At the DFT-r2SCAN level, LaBiSb4 (P21/m) shows a cell volume per atom of 32.7 A^3/atom.